First-principles data

We ran DFT-r2SCAN on CuNi2Se4 (space group C2/m) and found that its average distance from the Ni site to its 6 nearest neighbors is 2.436 Å.
When NiPt2Al4 (space group C2/m) is calculated with DFT-PBEsol, the average distance from the Ni site to its 6 nearest neighbors is 2.470 Å.